Computed values

| Crystal | System | Functional | Remark | ²H C_Q [MHz] | ηQ |
|---|---|---|---|---|---|
| a-InGaZnO₄ at a low density of 4.75 g/cm³ | H atom (neighbours In at 1.75 Å (which has 3 O); nearest O at 2.96 and 3.03 Å) at an O vacancy holding one H (charge +1; as H on metal; the missing O was bonded to 2 In and 1 Zn; nearest metals In at 2.1 Å, Zn at 2.5 Å, In at 2.6 Å, Zn at 2.9 Å and Zn at 3.7 Å) | r2SCAN | such values missed their lab check, which had only other elements; a learned potential made the glass | 0.062 | 0.01 |